Simulation summary

When hexagonal Mn$_{2}$Fe$_{5}$Co(11-20) surface (space group P-6m2) (4.9 Å film) is calculated with DFT-r2SCAN, the calculated bandgap energy is 0.00 eV.